1. reduced-density amorphous InGaZnO4 (ρ = 5.24 g cm⁻³), O atom (bonded to 2 In and 1 Zn; 2.79 Å from the defect) at an O vacancy holding one H (charge -1; as H on metal; the missing O was bonded to 1 In, 2 Ga and 1 Zn; nearest metals Zn at 1.6 Å, In at 2.0 Å, Ga at 2.3 Å, In at 3.2 Å and Ga at 3.4 Å): HSE06 on r²SCAN geometries (remark: such values missed their lab check; a learned potential made the glass; it may ionize in a larger cell; metals trap two of the electrons, and in HSE06 such forms are almost never as stable as charge +1) ¹⁷O NMR quadrupolar coupling parameter C_Q 4.65 MHz